Simulation summary

At the PET-OMat-S (machine-learned potential) level, V2Au3Zn (space group P4/mmm) (remark: not the ground state) shows an arithmetic mean of the Voigt and Reuss shear moduli of 43.46 GPa, a Young's modulus (Voigt–Reuss–Hill average) of 116.9 GPa, an elastic modulus C11 of 150.7 GPa, an elastic modulus C12 of 105.4 GPa, an elastic modulus C13 of 110.9 GPa and an elastic modulus C33 of 179.4 GPa.
According to SevenNet-l3i5 (machine-learned potential), CaScAl4 (space group Pmma) has an arithmetic mean of the Voigt and Reuss shear moduli of 32.38 GPa, a Young's modulus (Voigt–Reuss–Hill average) of 83.39 GPa, a Poisson's ratio (Hill) of 0.288, a polycrystalline P-wave velocity of 6.339 km/s, a speed of sound (shear waves, polycrystal) of 3.462 km/s and a Debye temperature ΘD from the average sound velocity of 425.1 K.